Formula & Space group & Functional & Result \\
\hline
Sr3Ta2O8 & R-3m & r2SCAN & crystal density 6.078 g/cm^3; mean nearest-neighbor separation 1.993 Å; lattice parameter along the a axis 5.949 Å; length of lattice vector c 20.13 Å; average nearest-neighbor distance at the 4-coordinate Ta site 1.853 Å \\
MgCuHfO4 & Imma & r2SCAN & crystal density 6.858 g/cm^3; mean nearest-neighbor separation 2.021 Å; lattice parameter along the a axis 6.087 Å; b 6.348 Å; length of lattice vector c 8.279 Å; average nearest-neighbor distance at the 4-coordinate Cu site 2.013 Å \\